Compound, Space group, Method, Result
ordered PdAs₁.₅P₀.₅, #1, PET-OMat-S (machine-learned potential), "shear modulus (VRH average) 35.93 GPa; E_Hill 93.78 GPa; highest Gamma-point phonon wavenumber of the calculated cell 351.5 cm⁻¹; E_mix (ref. PdAs₂ and PdP₂, both C2/c) 17.54 meV/atom; Poisson's ratio (Hill) 0.305; speed of sound (longitudinal, polycrystalline) 4.418 km/s"
Ta₂NbN₃, #38, MACE-MPA-0 (machine-learned potential), "shear modulus (VRH average) 171.3 GPa; E_Hill 451.3 GPa; Poisson's ratio (Hill) 0.317; speed of sound (longitudinal, polycrystalline) 7.117 km/s; polycrystalline shear wave velocity 3.683 km/s; θD from elastic constants 553.8 K"